Computed values

MS-PBEl gives the (110) surface of Hf2C in Fd-3m (8.1 Å film) a theoretical energy band gap of 0.0 eV. BEEF-vdW gives GdSF in P4/nmm a highest spin magnetic moment among all atomic sites of 6.757 μ_B. LDA gives the (010) surface of Ag3Al5 in Cm (4.4 Å film) a N(E) within ~0.2 eV of EF of 0.350 states/eV per atom. HSE06 predicts that Au12Ge in Im-3 has a theoretical energy band gap of 0.0 eV. MACE-MPA-0 (machine-learned potential) predicts that MgHf4N5 in I4/m has a ΔHf of -1.7 eV atom⁻¹. r2SCAN gives a ScNiGa2(010) slab in Cmcm (film thickness 9.5 Å) a workfunction of 3.4 eV. rev-vdW-DF2 gives gold on the niobium site (AuNb) (11-fold site) in pentaniobium trisilicide in Fmmm (1 out of 20) a N(E) within ~0.4 eV of EF of 0.436 states/eV per atom. HSE06 gives a neutral copper antisite on the yttrium site (CuY) (12-fold site) in Y5AgCu2 in I4/mcm (32-atom supercell, referenced to the pure elements) (remark: doubtful: it includes the strain energy of another functional's geometry) an E_form of 0.6 eV. HSE06 predicts that Sn substituting for Al in β-Al2TiO5 in Cmcm (1 in 12) (remark: doubtful) has a net spin magnetisation per cell of 1 μ_B. r2SCAN+D3(BJ) gives SnTiNb2S8 in C2 a ΔHf of -1.1 eV atom⁻¹. HSE06 predicts that silicon on the carbon site (SiC) in YRhBC in P4/nmm (1 out of 8) has a N(E) within ~0.4 eV of EF of 0.215 states/eV per atom. r2SCAN predicts that Ge substituting for Ga (8-fold site) in Zr5Ga4 in P63/mcm (1 in 16) has a ΔE_sub of -0.5 eV. r2SCAN+rVV10 predicts that a neutral H interstitial in NbWCo4 in P-3m1 (36-atom cell) has a N(E) within ~0.4 eV of EF of 1.350 states/eV per atom. r2SCAN predicts that cadmium on the magnesium site (CdMg) in Mg2Cu3P in P63/mmc (1 out of 12) has a ΔE_sub of 0.7 eV. r2SCAN+SOC gives a neutral indium-site vacancy (VIn) (site 1 of 8) in In8N3Sb5 in Cm (48-atom supercell, referenced to the pure elements) (remark: doubtful: it includes the strain energy of another functional's geometry) an E_form of 0.9 eV. PBEsol gives As substituting for P in pyrite-type PtP2 in Pa-3 (1 in 32) a theoretical largest energy gap near the Fermi level of 1.117 eV and a theoretical E_LUMO − E_HOMO of 1.117 eV. MACE-MPA-0 (machine-learned potential) gives InGaTe in P3m1 a second-order elastic constant C44 of 27.25 GPa, a Poisson's ratio (Hill) of 0.219, an isotropic aggregate VP of 2.855 km s⁻¹, an aggregate shear-wave velocity VS of 1.712 km s⁻¹ and an elastic-constant Debye temperature TD of 185.4 K. PBEsol gives a TlTaF6(110) slab in Fm-3m (film thickness 10.0 Å) an ionization potential of 8.1 eV. PBEsol predicts that phosphorus on the arsenic site (PAs) (site 4 of 4) in In5Al2N3As4 in R3m (25% P doping) has a N(E) within ~0.4 eV of EF of 0.068 states/eV per atom. r2SCAN predicts that ordered CdS0.2Se0.2Te0.6 in Cm has a theoretical energy band gap of 0.8 eV. HSE06 gives a neutral hydrogen interstitial defect (H_i) in ordered Ge0.6Si0.4 in I41/amd (30-atom cell, Si-rich growth conditions) (remark: doubtful: it includes the strain energy of another functional's geometry) an E_form of 1.8 eV. HSE06 gives Ti4IrAu in P4/mmm a theoretical energy band gap of 0.0 eV. HSE06 predicts that a HfPo(10-10) slab in P63/mmc (film thickness 9.6 Å) (remark: doubtful: the cells may differ in a second way, such as a distortion that only some of them made, so their differences needn't come from the stated change) has a workfunction of 3.9 eV. HISS gives a neutral germanium-site vacancy (VGe) (next to 1 Ni and 6 Pt) in RuPt4NiGe4 in Amm2 (supercell size: 30 atoms) a N(E) within ~0.4 eV of EF of 0.245 states/eV per atom. r2SCAN gives a neutral native titanium interstitial (Ti_i) in TiPt4S4Se6 in P3m1 (supercell size: 45 atoms) a N(E) within ~0.4 eV of EF of 0.332 states/eV per atom. HSEsol predicts that a Ba2SrFeO6(100) slab in I4/m (film thickness 5.9 Å) has a magnetic moment per atom of 0.2 μB/atom. LDA predicts that Ti3MnO8 in Cm has a magnetic moment per atom of 0.2 μB/atom. PBEsol predicts that ordered Mg0.25Cd0.25Hg0.5Te in P4mm has a N(E) within ~0.4 eV of EF of 0.446 states/eV per atom. r2SCAN+rVV10 predicts that Br substituting for Se (site 2 of 2) in Mo4S3Se2Te3 in Pm (1 in 4) has an a of 5.789 Å, a b of 3.344 Å, a lattice parameter c of 13.50 Å, an average distance from the dopant site to its 3 nearest neighbors of 2.623 Å and a relative change in mean atomic volume of 0.354 %. r2SCAN gives a MnPdTe4(010) slab in C2/m (film thickness 6.0 Å) a surface energy per unit area of 0.5 J m⁻². HSE06 predicts that a Sc2InN3(001) slab in Cmcm (film thickness 4.5 Å) has a surface energy per unit area of 1.1 J m⁻². LAK gives a K2MgH4(001) slab in I4/mmm (film thickness 13.4 Å) (remark: doubtful: it includes the strain energy of another functional's geometry) a surface energy per unit area of 0.2 J m⁻².